Computed values

LDA predicts that Pb3MoO6 (R-3, rhombohedral) has a hole effective mass (harmonic mean over directions) of 0.543 m0. PBEsol gives CaGaAlS4 (Cmcm, orthorhombic) (remark: doubtful) a hole effective mass (harmonic mean over directions) of 1.318 m0. r²SCAN gives In2PSb (I-42d) a hole effective mass (harmonic mean over directions) of 0.080 m0 and a maximum zone-centre phonon frequency ω_max of the modelled cell of 308.6 cm-1. r²SCAN+rVV10+SOC predicts that Au2CdSiSeTe3 (Cm, monoclinic) has a hole effective mass (harmonic mean over directions) of 0.143 m0.